{"compound": "InGaAlBAsN3", "space_group": "No. 1", "method": "PBEsol", "average N nearest-neighbor distance [Å]": 1.613}
{"compound": "In3Al2N3P2", "space_group": "No. 8", "method": "r2SCAN", "average N nearest-neighbor distance [Å]": 1.942}